1. wurtzite GaN, O<sub>i</sub>, charge -1, spin 1/2, about Cs symmetry, nucleus: Ga with 5 N at 1.97 to 2.27 Å, 2.27 Å from the atom with the most spin: HSE (remark: this charge is never the stable one; the isotropic part lacks core polarization) gallium-69 contact hyperfine constant -96.2 MHz, ⁶⁹Ga anisotropic hyperfine parameter b (A∥ = a + 2b) 6.30 MHz
2. beta-Ga<sub>2</sub>O<sub>3</sub>, (C<sub>O</sub> + H<sub>i</sub>) complex, charge 0, spin 1/2, on the O site with 3 Ga at a mean 1.91 Å, about Cs symmetry, nucleus: Ga with 5 O at 1.94 to 2.08 Å and 1 C at 2.09 Å, 2.09 Å from the atom with the most spin, mean of 2 alike: PBEsol on HSE06 geometries (remark: this charge is never the stable one; the isotropic part lacks core polarization) gallium-69 contact hyperfine constant 171 MHz, ⁶⁹Ga anisotropic hyperfine parameter b (A∥ = a + 2b) 23.3 MHz
3. InGaZnO4 [P2/m], vacancy of Ga next to a vacancy of O, Ga and Zn ordered in rows, charge 0, spin 1/2, on the O site with 2 Ga and 2 Zn at a mean 1.99 Å, about C1 symmetry, nucleus: Ga with 5 O at 1.88 to 2.12 Å, 3.86 Å from the atom with the most spin: r²SCAN on HSE06 geometries (remark: the isotropic part lacks core polarization; in a test radical the isotropic part was over 25% off the all-electron value) gallium-69 contact hyperfine constant -14.8 MHz, ⁶⁹Ga anisotropic hyperfine parameter b (A∥ = a + 2b) 1.48 MHz